Simulation summary

Calculations on tetragonal MgRhAg₂ (space group P4/mmm) with r²SCAN yield an ω_p of 5.30 eV, an RMS Fermi velocity of 6.12 ×10⁵ m/s, a product of electrical resistivity ρ and carrier mean free path λ of 11.9 ×10⁻¹⁶ Ω m², a minimum plasma energy ħω_p of 5.07 eV, a ħω_p (max) of 5.41 eV and a ρλ along the most favorable axis of 11.6 ×10⁻¹⁶ Ω m².
With r²SCAN, we obtain for MgInAlO4 (space group P4122) a n(O 2p) per atom summed over filled states of 5.2 and a VBM-referenced center of mass of the occupied O 2p partial DOS of -1.90 eV.
With r²SCAN, we obtain for tetragonal La₂Ni₄CuAs₃ (space group P4̄m2) a nearest-neighbour bond length d(Ni–As) of 2.38 angstrom, a nearest-neighbour bond length d(Ni–Cu) of 2.38 angstrom and a nearest-neighbour bond length d(La–Ni) of 3.15 angstrom.
With r²SCAN, we obtain for tetragonal Sr₂Cu₂CoO₂S₂ (space group I4/mmm) a magnetic moment per atom of 0.00 μB/atom.
Calculations on monoclinic FrSnSbTe₃ (space group P2₁/m) with r²SCAN+rVV10 yield a n(Te 5s) per atom summed over filled states of 1.8, a VBM-referenced center of mass of the occupied Te 5s partial DOS of -10.93 eV, a n(Te 5p) per atom summed over filled states of 4.5 and a VBM-referenced center of mass of the occupied Te 5p partial DOS of -2.28 eV.
With r²SCAN+rVV10 shifted to the HSE06 gap, we obtain for monoclinic KYb(C₂O₄)₂·4H₂O (space group C2/c) a refractive index n (λ → ∞) of 1.51, a high-frequency relative permittivity of 2.28, a real part of the complex refractive index at 589 nm of 1.52, an optical birefringence (λ → ∞) of 0.052, a Δn at 589 nm of 0.054 and an Abbe number of 73.
Calculations on orthorhombic TaNiP₂ (space group Pnma) with r²SCAN yield a ΔE_f of -0.75 eV per atom.
With r²SCAN, we obtain for orthorhombic Zr₃As₂P (space group Immm) a N(E_F) of 0.47 per eV per atom.
Calculations on monoclinic Y₄PNSe₂ (space group P2/m) with r²SCAN yield a maximum ρλ over the transport axes of 35.8 ×10⁻¹⁶ Ω m².
Calculations on tetragonal Y₂ZnAl₂ (space group P4/mbm) with r²SCAN yield an ω_p of 2.66 eV, an RMS Fermi velocity of 3.96 ×10⁵ m/s, a product of electrical resistivity ρ and carrier mean free path λ of 30.0 ×10⁻¹⁶ Ω m², a minimum plasma energy ħω_p of 2.50 eV, a ħω_p (max) of 2.96 eV and a ρλ along the most favorable axis of 23.1 ×10⁻¹⁶ Ω m².
With HSE06, we obtain for SrSeO4 (space group I41/a) a calculated band gap of 5.87 eV.
Calculations on orthorhombic AlTa₃Te₆ (space group Pnma) with r²SCAN+rVV10 yield a nearest-neighbour bond length d(Al–Te) of 2.70 angstrom and a nearest-neighbour bond length d(Ta–Te) of 2.74 angstrom.
With r²SCAN, we obtain for monoclinic Mg₅In₂Sn₄ (space group P2/m) a calculated band gap of 0.00 eV.
Calculations on monoclinic CoIr₃ (space group C2/m) with r²SCAN + spin-orbit coupling yield a magnetocrystalline anisotropy K of 3.30 MJ/m³ and a MCA energy of 1.1 meV per magnetic atom.
Calculations on tetragonal LaCeCu₂O₂Te₂ (space group P4mm) with r²SCAN yield an electron density-of-states effective mass of 11 m₀, an effective DOS N_c (T = 300 K) of 9.6e+20 cm⁻³, an energy distance to the next-lowest conduction band with the same spin orientation of 0.00 eV, an effective mass of a hole (m*_h) of 13 m₀, a m_h* (DOS) of 9.0 m₀ and a N_V (300 K) of 6.8e+20 cm⁻³.
With r²SCAN, we obtain for tetragonal TiPdCu (space group I4mm) a reflectance at a wavelength of 450 nm of 49 %, a reflectance at a wavelength of 550 nm of 44 %, a reflectance at a wavelength of 633 nm of 46 % and a reflectance at a wavelength of 650 nm of 46 %.